First-principles data

The reaction benzotriazole → C6H5N3* (with its ring open) on clean ruthenium (0001) surface (lateral cell area: 1.01 nm²) was studied in r²SCAN+rVV10 (remark: not checked against measurements), where its reaction energy from the separated reactants to the adsorbed products, with the surface annealed equals -4.64 eV. Within optB88-vdW//rev-vdW-DF2, the decomposition of the HF adsorbate to F and H adatoms on molybdenum (321) (remark: not checked against measurements) is found to have a ΔE_rxn (species adsorbed separately) of -2.20 eV.